Simulation summary

zinc telluride, P-for-Zn substitution, +1 charge state, 1 × 10²⁰ defects per cm³, at 300 K within the relaxation time approximation, excluding scattering by free carriers
functional: HSE06 (partly with r2SCAN force constants) + T-matrix and Boltzmann transport
remark: the same calculation in r2SCAN missed its lab check on dopants that give free carriers; the defect's scattering is probably a little low; from a small supercell, whose images affect the defect strongly
phonon frequency (below which 50% of the heat is carried): 1.6 THz
phonon mean free path (below which 50% of the heat is carried): 52 nm

IGZO in R3m, Si-for-O substitution, Si_O in an ordered model, O site with 1 Zn / 3 In nearest neighbours, defect charge +4, Si displaced from the lattice site, interstitial-plus-vacancy-like, phonon–free-carrier scattering omitted, averaged over crystal directions
functional: r2SCAN + T-matrix and Boltzmann transport
remark: this method missed its lab check on dopants that give free carriers; the defect's scattering is probably a little low; the real, disordered material conducts heat much less well; rough, as an atom is too loosely held to be harmonic
threshold defect concentration (lowering the lattice thermal conductivity at 300 K by 10%): 5e+18 cm⁻³
threshold defect concentration (lowering the lattice thermal conductivity at 300 K by 50%): 8.4e+19 cm⁻³

elemental silicon, Au substitutional adjacent to a Sb substitutional, spin magnetic moments of 2 and 1 μB in charge states 0 and -1, respectively
functional: DFT (r2SCAN)
remark: the spin is unsure; from an extrapolated curve; such values missed their lab check
relaxation energy (charge -1, from the geometry of charge 0): 0.13 eV
Huang Rhys factor (charge -1, from the geometry of charge 0): 10

monoclinic zirconium oxide in P2_1/c, C-for-O substitution adjacent to a C-for-O substitution, charge -1, spin 1/2, on the O site with 4 Zr at a mean 2.21 Å and the O site with 3 Zr at a mean 2.09 Å, about C1 symmetry, nucleus: Zr with 6 O at 2.08 to 2.29 Å and 1 C at 2.38 Å, 3.72 Å from the atom with the most spin
functional: r2SCAN on HSE06 geometries
remark: this charge is never the stable one
net spin on the atom (in its Voronoi cell): 0.068 electrons